Calculated properties

La3AgGeTe7 (P63) by r²SCAN+rVV10 -> Ge 4s-band center vs. VBM (occupied states) -9.30 eV, Ge 4p orbital occupancy per atom 2.4, Te 5s orbital occupancy per atom 1.7, Te 5s-band center vs. VBM (occupied states) -10.77 eV, Te 5p orbital occupancy per atom 4.4, Te 5p-band center vs. VBM (occupied states) -2.22 eV
monoclinic Zn$_2$Ge$_2$AsP$_3$ (C2) by r2SCAN -> As 4s-band center vs. VBM (occupied states) -10.91 eV, As 4p orbital occupancy per atom 3.9, As 4p-band center vs. VBM (occupied states) -2.94 eV, P 3p orbital occupancy per atom 4.0, P 3p-band center vs. VBM (occupied states) -3.30 eV
rhombohedral KTl$_2$CrBr$_6$ (R$\bar{3}$) by r²SCAN+U+rVV10 -> Cr 3d-band center vs. VBM (occupied states) -2.40 eV, Br 4p orbital occupancy per atom 5.4, Br 4p-band center vs. VBM (occupied states) -1.75 eV
Bi4MnSe7 (C2/m) by r²SCAN+rVV10 -> Se 4p-band center vs. VBM (occupied states) -2.46 eV
LiAg2LaCl6 (R3) by r²SCAN+rVV10 -> Cl 3p-band center vs. VBM (occupied states) -2.71 eV
orthorhombic CsGdMnS$_3$ (Cmcm) by r²SCAN+rVV10 -> Mn 3d-band center vs. VBM (occupied states) -2.41 eV, S 3p orbital occupancy per atom 4.9, S 3p-band center vs. VBM (occupied states) -2.21 eV
BaCoCm2S5 (I4/mcm) by r2SCAN -> mean energy of filled Cm 5f states referenced to the top of the valence band -2.95 eV, S 3p orbital occupancy per atom 4.8, S 3p-band center vs. VBM (occupied states) -2.70 eV
La2ScAlS6 (P21/c) by r2SCAN -> S 3p-band center vs. VBM (occupied states) -2.08 eV